DFT results

- Ga vacancy near the pseudomorphic Al0.5Ga0.5N/GaN(0001) interface, 3.6-Å depth in GaN relative to interface 1, (0001) (Ga-polar) GaN face adjoining Al0.5Ga0.5N, bonded to 4 N atoms: hybrid DFT (HSE06) (remark: one site in one model; this method missed its lab check) E_T,vert(0→-1) − E_V(GaN) 1.84 eV, E_relax after vertical transition (0 → -1) 0.45 eV, E_T,vert(-1→0) − E_V(GaN) 0.90 eV, E_relax after vertical transition (-1 → 0) 0.49 eV, configuration coordinate displacement ΔQ for the 0/-1 transition 1.7 amu^½ Å
- O interstitial defect near the Al2O3–GaN(0001) interface, 3.8 Å into the amorphous Al2O3 from interface 1, the Ga face, (0001), of GaN against Al2O3, bonded to 2 Al + 1 Ga at charge 0, bonded to 2 Al + 1 Ga at charge -2: hybrid DFT (HSE06) (remark: one site in one model; a metastable level; includes a wider rearrangement of the stack; the defect moves or rebonds away from this site; this method missed its lab check; includes rebonding) E_T,vert(-1→-2) − E_V(GaN) 3.20 eV, E_relax after vertical transition (-1 → -2) 2.63 eV, configuration coordinate displacement ΔQ for the -1/-2 transition 8.4 amu^½ Å
- an Al vacancy near the interface of pseudomorphic Al0.25Ga0.75N on GaN(0001), 3.5 Å into the Al0.25Ga0.75N from interface 2, the N face, (000-1), of GaN against Al0.25Ga0.75N, at a site bonded to 4 N: hybrid DFT (HSE06) (remark: one site in one model; the defect moves or rebonds away from this site; this method missed its lab check) E_T,vert(+4→+3) − E_V(GaN) 0.72 eV, E_relax after vertical transition (+4 → +3) 0.70 eV, configuration coordinate displacement ΔQ for the +4/+3 transition 2.1 amu^½ Å
- N-vacancy defect near the interface between HfO2 and GaN(0001), 6.2-Å depth in GaN relative to interface 2, (000-1) (N-polar) GaN face adjoining HfO2, bonded to 4 Ga atoms: hybrid DFT (HSE06) (remark: one site in one model; this method missed its lab check) E_T,vert(0→-1) − E_V(GaN) 3.84 eV, E_relax after vertical transition (0 → -1) 0.75 eV, E_T,vert(-1→0) − E_V(GaN) 2.30 eV, E_relax after vertical transition (-1 → 0) 0.79 eV, configuration coordinate displacement ΔQ for the 0/-1 transition 3.4 amu^½ Å